Computed values

tetragonal As2Ba2CrO2Zn2 (space group No. 139) was studied in r²SCAN, where its net magnetic moment equals 0.00 μB/atom. orthorhombic potassium copper iron sulfide (K2Cu3FeS4) (space group No. 21) was studied in r²SCAN, where its net magnetic moment equals 0.00 μB/atom. rhombohedral potassium magnesium zinc phosphide (KMg2Zn2P3) (space group No. 166) was studied in r2SCAN+rVV10, where its net magnetic moment equals 0.00 μB/atom. Within r²SCAN, beta-silver(I) telluride is found to have a net magnetic moment of 0.00 μB/atom. Within r²SCAN, rhombohedral Al2S3 (aluminium sulfide) (space group No. 167) is found to have a net magnetic moment of 0.00 μB/atom. Within r²SCAN, AlSb2O6 (space group P42/mnm) is found to have a net magnetic moment of 0.00 μB/atom. trigonal magnesium cadmium antimonide (Mg2CdSb2) (space group No. 156) was studied in r2SCAN+rVV10, where its net magnetic moment equals 0.00 μB/atom. tetragonal gadolinium palladium hydride (GdPd3H) (space group No. 99) was studied in r²SCAN (remark: the magnetic order is undecided), where its net magnetic moment equals 0.00 μB/atom. Within r²SCAN, Gd2Sb (space group I4/mmm) is found to have a net magnetic moment of 5.36 μB/atom. Within r2SCAN+U, Rb3Ni3PtO8 (space group R-3c) (remark: the magnetic order is undecided) is found to have a net magnetic moment of 0.20 μB/atom. Within PBE, NaBa2IO6 (space group P21) is found to have a net magnetic moment of 0.00 μB/atom. stibivanite (O5Sb2V) (space group No. 15) was studied in r2SCAN+U+rVV10, where its net magnetic moment equals 0.00 μB/atom.